Calculated properties

At the r²SCAN level, BeTe2Zn (P-4m2) shows an electronic dielectric permittivity ε_el (r2SCAN meta-GGA) of 7.35.

At the r²SCAN level, KNaB2Te2O10 (Pna21) shows an electronic dielectric permittivity ε_el (r2SCAN meta-GGA) of 3.17.

According to r²SCAN, CsKSi2 (P23) has an electronic dielectric permittivity ε_el (r2SCAN meta-GGA) of 5.47.

According to r²SCAN, BiF13O3Zn7 (P21/m) has an electronic dielectric permittivity ε_el (r2SCAN meta-GGA) of 3.12.

According to r²SCAN, Bi2Si2O7 (Aea2) has an electronic dielectric permittivity ε_el (r2SCAN meta-GGA) of 3.71.

In the lab, O3PbZr (Pbam) shows an electronic permittivity of 4.8. According to r²SCAN, O3PbZr (Pnma) has an electronic dielectric permittivity ε_el (r2SCAN meta-GGA) of 5.93.

According to r²SCAN, AgAs2LiSr4Te2 (Pmmn) has an electronic dielectric permittivity ε_el (r2SCAN meta-GGA) of 7.33.

At the r²SCAN level, Ag2HgS2Se2Si (C2) shows an electronic dielectric permittivity ε_el (r2SCAN meta-GGA) of 7.64.